Q: What does r2SCAN give for the (100) surface of FeTaO4 (space group Pmc21)?
A: The ionization potential (IP) is 7.31 eV.

Q: What does PBEsol give for CaNiN (space group P42/mmc)?
A: The net spin moment is 0.00 μB/atom.